Simulation summary

1. cubic Rb₂ReBr₆ [Fm3̄m]: LDA (remark: not the ground state) max. atomic spin moment ms 2.098 Bohr magnetons
2. monoclinic Cs₂IrF₂Br₄ [C2/m]: r2SCAN+D3(BJ) max. atomic spin moment ms 0.563 Bohr magnetons
3. monoclinic Y₂V₂O₇ [C2/m]: r²SCAN max. atomic spin moment ms 0.830 Bohr magnetons
4. orthorhombic Hf₂TiVO₈ [Pmmm]: MS-B86bl max. atomic spin moment ms 1.030 Bohr magnetons
5. rhombohedral MnC₂O₆ [R3̄]: LDA max. atomic spin moment ms 2.687 Bohr magnetons
6. tetragonal VTiTaO₆ [P4₂nm]: r²SCAN max. atomic spin moment ms 1.580 Bohr magnetons
7. tetragonal Na₃CoO₂ [P4₂/mnm]: r2SCAN+rVV10 max. atomic spin moment ms 1.754 Bohr magnetons
8. cubic HoOH(110) surface [F4̄3m], 3.7 Å thin film: r²SCAN max. atomic spin moment ms 3.907 Bohr magnetons
9. monoclinic RbMgMnCl₆ [C2]: HSEsol max. atomic spin moment ms 3.846 Bohr magnetons
10. Hf3CrAl2C2 [P3m1]: HSE06 max. atomic spin moment ms 2.465 Bohr magnetons
11. monoclinic ZrVO₄ [P2/c]: vdW-DF-cx max. atomic spin moment ms 0.926 Bohr magnetons
12. monoclinic Gd₂ZnO₄ [C2/m]: PBEsol+SOC (remark: doubtful) max. atomic spin moment ms 6.737 Bohr magnetons, largest absolute orbital contribution to an atom's magnetic moment 0.016 Bohr magnetons
13. In2Si2O7 [C2/m], W substituting for Si, 1 in 6: r2SCAN+rVV10 (remark: doubtful: the result may have an error that comes from the set-up or the analysis) max. atomic spin moment ms 0.792 Bohr magnetons
14. monoclinic Gd₂Si₂O₇ [C2/m]: PBEsol+SOC (remark: doubtful) max. atomic spin moment ms 6.742 Bohr magnetons, largest absolute orbital contribution to an atom's magnetic moment 0.015 Bohr magnetons
15. orthorhombic SrNiF₄(010) surface [Cmc2₁], 14.3 Å thin film: LDA (remark: not the ground state) max. atomic spin moment ms 1.670 Bohr magnetons
16. ZrTe, neutral Te vacancy defect in a sheet, 36 atoms/cell: r2SCAN+D3(BJ)-ATM max. atomic spin moment ms 0.000 Bohr magnetons